Calculations on intermetallic Sc₃CoIn₂ (P4/mmm) with HISS (remark: without LO-TO splitting) yield an ω_max(Γ) of 267 cm^-1.
Calculations on titanium iridium germanide (TiIrGe) (P-6m2) (uniaxial [0001] strain of +1.5%) with PET-OMat-S (machine-learned potential) (remark: without LO-TO splitting) yield an ω_max(Γ) of 258 cm^-1.
Calculations on Cd₂Mg₂SSe₃ (P3m1) ((11-20) in-plane biaxial strain of -1%) with r2SCAN (remark: without LO-TO splitting) yield an ω_max(Γ) of 360 cm^-1.
Calculations on ZrTeS4 (P2/m) (+1.8% shear strain between [100] and [010]) with PET-OMat-S+D3(BJ) (machine-learned potential) (remark: without LO-TO splitting) yield an ω_max(Γ) of 312 cm^-1.
Calculations on titanium selenide (Ti₂Se) (P6₃/mmc) (constrained to the Hf₂Se lattice) with HSE06 (remark: without LO-TO splitting) yield an ω_max(Γ) of 252 cm^-1.
With PBEsol, we obtain for Ba2HfTiRh2P4 (C222) (remark: without LO-TO splitting) an ω_max(Γ) of 370 cm^-1.
Calculations on La2MgZnN (P4/mmm) (at 1.5 GPa) with LDA (remark: without LO-TO splitting) yield an ω_max(Γ) of 588 cm^-1.
Calculations on CaBaOS (P6₃mc) with LC-ωPBE (remark: without LO-TO splitting) yield an ω_max(Γ) of 561 cm^-1.